Task: estimate the rev-vdW-DF2 on r²SCAN+rVV10 geometries result for the reaction Si-O + HF → Si-F + H-O of one molecule with one Si-O bond in standard-density a-SiO2 network prepared by the bond-switch technique (at a typical Si–O–Si linkage of 141°, breaking bond 1.61 Å, target Si bonded to 4 O, leaving O to 2 Si) (remark: barely checked against measurements; the glass is a bond-switching model; probably about 0.2 eV too low, to judge by coupled cluster on molecules; the highest of 2 saddles).
Answer: barrier height ΔE‡ relative to the infinitely separated molecule and glass 1.17 eV and activation energy relative to the molecule's lowest-energy state next to the bond 1.42 eV